Calculated properties

Compound	Symmetry	Case	Method	Remark	Quadrupole coupling eQVzz/h of ²⁷Al [MHz]	Net spin on the atom (in its Voronoi cell) [electrons]
alpha-Al2O3	R-3c	interstitial O next to interstitial O, charge -1, spin 1/2, about C1 symmetry, nucleus: Al with 6 O at 1.84 to 2.04 Å, 1.85 Å from the atom with the most spin	r²SCAN on HSE06 geometries	this charge is never the stable one	-5.41	-0.007